Computed values

Crystal, Symmetry, Case, Functional, Remark, Result
sodium niobium selenide NaNbSe2, "P6_3/mmc, #194", -, r²SCAN, -, density 5.57 g/cm^3; E_coh 4.34 eV/atom
calcium nickel germanide Ca4Ni7Ge6, "Im-3m, #229", -, "a learned potential, quasi-harmonic to first order, on a structure that the potential relaxed and DFT didn't", -, "α_c (300 K, MLIP) 17.3 ppm/°C"
lithium copper sulfide LiCuS, "Cmme, #67", -, r²SCAN+D4, -, ΔE_f -0.82 eV/atom
O13P4Pb3, "P-1, #2", -, r²SCAN, -, density 5.70 g/cm^3; E_hull (compound itself excluded from the hull) 0 meV per atom; E_coh 5.11 eV/atom
ScTiN2, P4/mmm, -, r²SCAN, -, photon-energy span of the optically clear window above the lowest-lying plasmon mode 0.00 eV; bandwidth of hyperbolic dispersion 0.00 eV; metric chroma (C*) 9; lightness L* 49; color coordinate a* 6; b* component in CIE L*a*b* color space -6
Sr2PdC3, P3m1, -, r²SCAN, -, ΔE_f -0.24 eV/atom
intermetallic MgIr8, "I4/mmm, #139", -, GGA-PBEsol, -, ΔE_f -0.02 eV/atom
potassium thallium telluride KTlTe2, "I4/mcm, #140", -, HSE, -, calculated band-gap energy 0.61 eV
AsS2Sc3, "Immm, #71", -, r²SCAN, -, electrical resistivity at 300 K 23.2 μΩ·cm
potassium sodium vanadium oxide KNaV2O6, "R-3, #148", -, r²SCAN, without LO-TO splitting, top zone-centre optical mode 868 cm^-1
Ca3Pt, Cmcm, -, DFT-LDA, -, density 4.67 g/cm^3; DOS at the Fermi level 0.37 per eV per atom
demicheleite-(I) (BiIS), "Pnma, #62", -, r²SCAN, -, electronic contribution to the dielectric constant from r2SCAN 8.66
delafossite CuO2Sc, "R-3m, #166", "gap: HSE06, wavelength: 589, thickness: 500", "an independent-particle absorption spectrum (r²SCAN+rVV10, shifted to HSE06's gap)", -, calculated offset of the absorption edge above E_g 0.05 eV; spread in the absorption edge across light polarizations 0.00 eV; optical absorption coefficient α at 589 nm 0.00 per μm; theoretical maximum solar cell efficiency for a film 500 nm thick 0.7 %; 589 nm refractive index 2.31; birefringence at 589 nm 0.208
CsCu4P2, R-3m, -, r²SCAN, -, intermediate-to-minimum plasma frequency ratio 15.4
BGaO4Sn, "Pnma, #62", -, r²SCAN, -, electron effective mass 0.84 m_e
thorium nickel antimonide Th3Ni3Sb4, "I-43d, #220", -, r²SCAN+rVV10, -, ΔE_f -1.01 eV/atom